DFT results

Crystal  Symmetry  System  Functional  Remark  lg c_d at thermal equilibrium, 400 °C, stoichiometric material, c_d per lattice site  log10 of the equilibrium defect concentration per lattice site at 400 °C with 0.2 at.% excess Al  log10 of the equilibrium defect concentration per lattice site at 400 °C with 0.2 at.% excess Ru
AlRu  Pm-3m, no. 221  Al_Ru antisite paired with an Ru interstitial, most stable configuration found  RPBE + dilute-defect thermodynamics with r²SCAN vibrations  not checked against measurements; uses lower magnetic states in which it wasn't relaxed  -34.9  -32.5  -37.2